Calculations on amorphous 24.2Al2O3–39.8HfO2–36ZrO2 (mol%) with r2SCAN+rVV10 (remark: a learned potential made the glass) yield a mass per unit volume of 5.997 g/cm³, an E of 134.817 GPa, an average cation coordination number of 5.656, an avg. bond length of 2.012 Å and an energy of formation ΔEf of -3.507 eV atom⁻¹. Calculations on amorphous 50SiO2–31MgO–14.9Al2O3–4.2Ta2O5 (mol%) with a learned potential yield a density (d) of 3.047 g/cm³, an atomic number density ρ0 of 76.084 atoms/nm³ and an average cation coordination number of 4.386.